crystal & system & functional & remark & core-level N 1s binding-energy shift (relative to N bonded to 2 C and Si in gaseous SiMe3(NC4H8)) [eV] \\
\hline
SiO$_2$ (amorphous, 4.1 surface OH per nm²) & N atom (in C6H14NSi; bonded to 2 C and Si; accepting an H bond from O) of the adsorbed product of the step O-H* + SiMe3(NC4H8) → O-SiMe2(NC4H8)* + CH4, coverage = 0.69/nm2 & HSE06 ΔSCF on r2SCAN+rVV10 geometries & not checked against measurements; one small patch, and a learned potential made the glass; the surface is metastable, as it has a lower form; the product may have lower forms & 0.90 \\